DFT results

Formula, Symmetry, Method, Result
orthorhombic TaV₂O₆, No. 38, r2SCAN+U, averaged Ta self-IFC 402 N/m; averaged V self-IFC 313 N/m; averaged O self-IFC 214 N/m
cubic CsAc₃F₁₀, No. 225, r²SCAN, averaged Cs self-IFC 24 N/m; averaged Ac self-IFC 224 N/m; averaged F self-IFC 67 N/m
hexagonal Ca₃Rh(CN)₃, No. 176, r²SCAN, averaged Ca self-IFC 90 N/m; averaged Rh self-IFC 387 N/m; averaged C self-IFC 545 N/m; averaged N self-IFC 442 N/m
orthorhombic Ag₂GeSeS₂, No. 36, r²SCAN, averaged Ag self-IFC 44 N/m; averaged Ge self-IFC 216 N/m; averaged Se self-IFC 113 N/m; averaged S self-IFC 136 N/m
orthorhombic Y₃Co₂Ge₃, No. 63, r²SCAN, averaged Y self-IFC 116 N/m; averaged Co self-IFC 105 N/m; averaged Ge self-IFC 133 N/m
orthorhombic Cr₃AlB₄, No. 47, r²SCAN, averaged Cr self-IFC 270 N/m; averaged Al self-IFC 173 N/m; averaged B self-IFC 291 N/m
Sc3SnS6, R-3, r²SCAN, averaged Sc self-IFC 125 N/m; averaged Sn self-IFC 140 N/m; averaged S self-IFC 111 N/m
TaMnP, Pnma, r²SCAN, averaged Ta self-IFC 202 N/m; averaged Mn self-IFC 199 N/m; averaged P self-IFC 239 N/m
monoclinic K₂MgSn₂S₆, No. 12, r2SCAN+rVV10, averaged K self-IFC 36 N/m; averaged Mg self-IFC 78 N/m; averaged Sn self-IFC 180 N/m; averaged S self-IFC 114 N/m
tetragonal Nb₃Te₂, No. 139, r2SCAN+rVV10, averaged Nb self-IFC 173 N/m; averaged Te self-IFC 118 N/m
Ag2Cr2RhS6, C2/m, r²SCAN, averaged Ag self-IFC 81 N/m; averaged Cr self-IFC 165 N/m; averaged Rh self-IFC 257 N/m; averaged S self-IFC 159 N/m
ScSnF7, P21/c, r²SCAN, averaged Sc self-IFC 242 N/m; averaged Sn self-IFC 570 N/m; averaged F self-IFC 140 N/m
monoclinic C₁₀H₁₀Cl₄MnN₂, No. 15, r2SCAN+rVV10, averaged N self-IFC 884 N/m; averaged H self-IFC 234 N/m; averaged Mn self-IFC 79 N/m; averaged C self-IFC 817 N/m; averaged Cl self-IFC 50 N/m
tetragonal KAgO, No. 139, r²SCAN, averaged K self-IFC 45 N/m; averaged Ag self-IFC 156 N/m; averaged O self-IFC 149 N/m
monoclinic BFO, No. 15, r2SCAN+U, averaged Bi self-IFC 191 N/m; averaged Fe self-IFC 222 N/m; averaged O self-IFC 156 N/m
monoclinic BaAgScSe₃, No. 11, r2SCAN+rVV10, averaged Ag self-IFC 67 N/m; averaged Ba self-IFC 67 N/m; averaged Sc self-IFC 101 N/m; averaged Se self-IFC 93 N/m
triclinic BaAl₂GeS₆, No. 1, r²SCAN, averaged Ba self-IFC 27 N/m; averaged Al self-IFC 217 N/m; averaged Ge self-IFC 275 N/m; averaged S self-IFC 148 N/m
Sr2NiTeO6, P21/c, r2SCAN+U, averaged Sr self-IFC 114 N/m; averaged Ni self-IFC 168 N/m; averaged Te self-IFC 762 N/m; averaged O self-IFC 197 N/m
trigonal LaScTeO₆, No. 163, r²SCAN, averaged La self-IFC 145 N/m; averaged Sc self-IFC 274 N/m; averaged Te self-IFC 747 N/m; averaged O self-IFC 210 N/m
orthorhombic MnCoSi, Pnma, r²SCAN, averaged Mn self-IFC 130 N/m; averaged Co self-IFC 220 N/m; averaged Si self-IFC 227 N/m
orthorhombic tetraindium triselenide, No. 58, r2SCAN+rVV10, averaged In self-IFC 87 N/m; averaged Se self-IFC 85 N/m
HfTi5N5, C2/m, r²SCAN, averaged Hf self-IFC 332 N/m; averaged Ti self-IFC 209 N/m; averaged N self-IFC 243 N/m
tetragonal CsTl₂CdCl₅, No. 140, r2SCAN+rVV10, averaged Cs self-IFC 32 N/m; averaged Tl self-IFC 25 N/m; averaged Cd self-IFC 119 N/m; averaged Cl self-IFC 48 N/m
tetragonal Cs₃LaI₆, No. 84, r2SCAN+rVV10, averaged Cs self-IFC 20 N/m; averaged La self-IFC 111 N/m; averaged I self-IFC 36 N/m